rSCAN run on SnGeSiN4 [#6], neutral Ge vacancy (site 1 of 2), relative to the pure elements, supercell of 28 atoms (remark: doubtful: it includes the strain energy of another functional's geometry) finished: formation energy E_f = 8.8 eV
SevenNet-0 (machine-learned potential) run on In4GaAlN6 [#156], neutral In vacancy (site 3 of 4), relative to the pure elements, supercell of 36 atoms finished: formation energy E_f = 5.9 eV
rSCAN run on B3P2Sb [#156], neutral native Sb interstitial, relative to the pure elements, supercell of 24 atoms (remark: doubtful: it includes the strain energy of another functional's geometry) finished: formation energy E_f = 7.7 eV
SevenNet-l3i5 (machine-learned potential) run on VS2, neutral S antisite on the vanadium site in a sheet, V-rich case, periodic cell with 36 atoms finished: formation energy E_f = 6.4 eV
GGA-PBEsol run on SrZn2Sb2 [P-3m1], neutral Sr-on-Zn antisite, 30-atom cell, from the pure elements finished: formation energy E_f = -0.2 eV
GGA-PBEsol run on Li3Au [#225], neutral Au antisite on the Li site (next to 4 Au and 4 Li), Au-rich case, periodic cell with 32 atoms (remark: doubtful) finished: formation energy E_f = -1.1 eV
rev-vdW-DF2 run on SnPt2Se6 [P-3m1], neutral Sn vacancy, 36-atom cell, from the pure elements finished: formation energy E_f = 3.2 eV
GGA-PBEsol run on CsW3O9 [P6/mmm], neutral W vacancy, 26-atom cell, from the pure elements finished: formation energy E_f = 15.9 eV